DFT results

With DD-r2SCAN, we obtain for the complex formed by a Cl interstitial defect and substitutional Ge (Cl_i–Ge_Si) in Si (net spin 0 μB at charge +1 and 1 μB at charge 0) (remark: the pair isn't bound at some charges; from an extrapolated curve; such barriers missed their lab check, and real ones can be far lower) a classical electron-capture energy barrier from the crossing of the configuration-coordinate curves, initial charge +1 of 0.02 eV.